Simulation summary

reaction TiCpCl3(g) + Si3H8(g) → TiSi2(s) + CpH(g) + SiCl2(g) + 3 H2(g) + HCl(g) by CCSD(T) with measured sublimation enthalpies and rev-vdW-DF2's formation energy of the solid → reaction enthalpy at 298 K 2.05 eV
reaction WO2Cl2(g) + 1/4 (CH3)3CNH2(g) → W(s) + CO2(g) + 2 HCl(g) + 1/4 NH3(g) by CCSD(T) with measured sublimation enthalpies → reaction enthalpy at 298 K 1.62 eV
reaction Zn(C2H5)2(g) + 1/2 [NiCl2]2(g) → Ni(s) + ZnCl2(g) + C2H4(g) + C2H6(g) by ωB97M(2) with measured sublimation enthalpies (remark: the same calculation in ωB97M-V missed its lab check) → reaction enthalpy at 298 K -1.93 eV
the reaction Ru(acac)2(CO)2(g) → Ru(s) + 3 C2H4(g) + 6 CO(g) + H2(g), acac: acetylacetonate by ωB97M-V with measured sublimation enthalpies (remark: this method missed its lab check) → reaction enthalpy at 298 K 5.99 eV
reaction Ir(C2H4)2(acac)(g) + 43/2 O3(g) → Ir(s) + 7 CO2(g) + 2 CO(g) + 43/2 O2(g) + 15/2 H2O(g), acac: acetylacetonate by ωB97M-V with measured sublimation enthalpies (remark: this method missed its lab check) → reaction enthalpy at 298 K -86.80 eV
reaction 5 MoH2Cp2(g) + 3/2 Si2H6(g) → Mo5Si3(s) + 10 CpH(g) + 9/2 H2(g) by CCSD(T) with measured sublimation enthalpies and rev-vdW-DF2's formation energy of the solid → reaction enthalpy at 298 K -4.43 eV
reaction MoF5(g) + 17/4 SiH4(g) → MoSi2(s) + 1/4 SiF4(g) + 2 SiF2(g) + 17/2 H2(g) by ωB97M(2) with measured sublimation enthalpies and rev-vdW-DF2's formation energy of the solid (remark: the same calculation in ωB97M-V missed its lab check) → reaction enthalpy at 298 K -5.77 eV